DFT results

According to r2SCAN+U, Pb8MnFe2F24 (space group P21/c) has an electron density-of-states effective mass of 24 mₑ, a conduction-band effective DOS at room temperature of 2.9e+21 cm⁻³, an E(next same-spin CB) − E(lowest CB) of 0.00 eV, an absolute energy difference between the majority- and minority-spin conduction band edges of 1.83 eV, a hole DOS effective mass of 10 mₑ and an effective density of states in the valence band at room temperature of 8e+20 cm⁻³. According to r2SCAN+rVV10, CsHBrF (space group Pm) has an electron density-of-states effective mass of 0.39 mₑ, a conduction-band effective DOS at room temperature of 6.1e+18 cm⁻³, an energy separation between the two lowest conduction bands of 0.61 eV, a hole eff. mass of 2.0 mₑ, a hole DOS effective mass of 7.8 mₑ and an effective density of states in the valence band at room temperature of 5.4e+20 cm⁻³. According to r2SCAN+rVV10, sodium zirconium chloride (Na2ZrCl6) (space group R-3) has an electron density-of-states effective mass of 13 mₑ, a conduction-band effective DOS at room temperature of 1.2e+21 cm⁻³, an energy separation between the two lowest conduction bands of 0.00 eV, a hole eff. mass of 1.8 mₑ, a hole DOS effective mass of 2.2 mₑ and an effective density of states in the valence band at room temperature of 8.3e+19 cm⁻³. According to DFT (r2SCAN), TmScGe2O7 (space group C2) has an electron density-of-states effective mass of 0.47 mₑ, a conduction-band effective DOS at room temperature of 8.1e+18 cm⁻³, an energy separation between the two lowest conduction bands of 0.78 eV, a hole eff. mass of 3.0 mₑ, a hole DOS effective mass of 5.1 mₑ and an effective density of states in the valence band at room temperature of 2.9e+20 cm⁻³. At the DFT (r2SCAN) level, Rb3Cd2Cl2F5 (space group I4/mmm) shows an electron density-of-states effective mass of 0.49 mₑ, a conduction-band effective DOS at room temperature of 8.5e+18 cm⁻³, an energy separation between the two lowest conduction bands of 1.25 eV, a hole eff. mass of 4.1 mₑ, a hole DOS effective mass of 7.1 mₑ and an effective density of states in the valence band at room temperature of 4.8e+20 cm⁻³. According to r2SCAN+U, monoclinic cerium orthophosphate has an electron density-of-states effective mass of 11 mₑ, a conduction-band effective DOS at room temperature of 8.7e+20 cm⁻³, an E(next same-spin CB) − E(lowest CB) of 0.00 eV, an absolute energy difference between the majority- and minority-spin conduction band edges of 0.87 eV, a hole DOS effective mass of 38 mₑ and an effective density of states in the valence band at room temperature of 5.8e+21 cm⁻³. At the r2SCAN+rVV10 level, Sr2P7I (space group P213) shows an electron density-of-states effective mass of 7.9 mₑ, a conduction-band effective DOS at room temperature of 5.6e+20 cm⁻³, an energy separation between the two lowest conduction bands of 0.00 eV, a hole eff. mass of 2.9 mₑ, a hole DOS effective mass of 6.2 mₑ and an effective density of states in the valence band at room temperature of 3.8e+20 cm⁻³. According to DFT (r2SCAN), PbAsO2Cl (space group P212121) has an electron density-of-states effective mass of 1.9 mₑ, a conduction-band effective DOS at room temperature of 6.3e+19 cm⁻³, an energy separation between the two lowest conduction bands of 0.04 eV, a hole eff. mass of 5.6 mₑ, a hole DOS effective mass of 7.4 mₑ and an effective density of states in the valence band at room temperature of 5e+20 cm⁻³. According to DFT (r2SCAN), Ag2BeGeS4 (space group I-4) has an electron density-of-states effective mass of 0.25 mₑ, a conduction-band effective DOS at room temperature of 3.1e+18 cm⁻³, an energy separation between the two lowest conduction bands of 0.92 eV, a hole eff. mass of 1.4 mₑ, a hole DOS effective mass of 3.5 mₑ and an effective density of states in the valence band at room temperature of 1.6e+20 cm⁻³. At the r2SCAN+U level, Na4NiTeO6 (space group P-1) shows an electron density-of-states effective mass of 0.30 mₑ, a conduction-band effective DOS at room temperature of 4e+18 cm⁻³, an E(next same-spin CB) − E(lowest CB) of 1.26 eV, an absolute energy difference between the majority- and minority-spin conduction band edges of 0.07 eV, a hole eff. mass of 21 mₑ and a hole DOS effective mass of 10 mₑ. At the DFT (r2SCAN) level, Fr2MnH5 (space group I4mm) shows an electron density-of-states effective mass of 2.0 mₑ, a conduction-band effective DOS at room temperature of 6.9e+19 cm⁻³, an E(next same-spin CB) − E(lowest CB) of 0.05 eV, a hole eff. mass of 9.8 mₑ, a hole DOS effective mass of 8.3 mₑ and an effective density of states in the valence band at room temperature of 6e+20 cm⁻³. At the r2SCAN+U level, Na2FeH2F8 (space group C2/m) shows an electron density-of-states effective mass of 8.9 mₑ, a conduction-band effective DOS at room temperature of 6.6e+20 cm⁻³, an absolute energy difference between the majority- and minority-spin conduction band edges of 1.63 eV, a hole eff. mass of 12 mₑ, a hole DOS effective mass of 5.5 mₑ and an effective density of states in the valence band at room temperature of 3.2e+20 cm⁻³. According to r2SCAN+U, Ba3Co2O8 (space group R-3m) has an electron density-of-states effective mass of 7.7 mₑ, a conduction-band effective DOS at room temperature of 5.4e+20 cm⁻³, an energy separation between the two lowest conduction bands of 0.02 eV, a hole eff. mass of 5.5 mₑ, a hole DOS effective mass of 13 mₑ and an effective density of states in the valence band at room temperature of 1.2e+21 cm⁻³. At the r2SCAN+rVV10 level, C13H10Cl2N2PdS (space group P-1) shows an electron density-of-states effective mass of 13 mₑ, a conduction-band effective DOS at room temperature of 1.2e+21 cm⁻³, an energy separation between the two lowest conduction bands of 0.17 eV, a hole eff. mass of 8.4 mₑ, a hole DOS effective mass of 11 mₑ and an effective density of states in the valence band at room temperature of 8.6e+20 cm⁻³. According to r2SCAN+U, CsFe(HPO4)F2 (space group C222_1) has an electron density-of-states effective mass of 40 mₑ, a conduction-band effective DOS at room temperature of 6.3e+21 cm⁻³, an E(next same-spin CB) − E(lowest CB) of 0.00 eV, a hole eff. mass of 23 mₑ, a hole DOS effective mass of 18 mₑ and an effective density of states in the valence band at room temperature of 1.8e+21 cm⁻³. According to r2SCAN+U+rVV10, KCdCo2Cl8 (space group P-1) has an electron density-of-states effective mass of 7.7 mₑ, a conduction-band effective DOS at room temperature of 5.4e+20 cm⁻³, an E(next same-spin CB) − E(lowest CB) of 2.58 eV, a hole eff. mass of 16 mₑ, a hole DOS effective mass of 10 mₑ and an effective density of states in the valence band at room temperature of 8e+20 cm⁻³.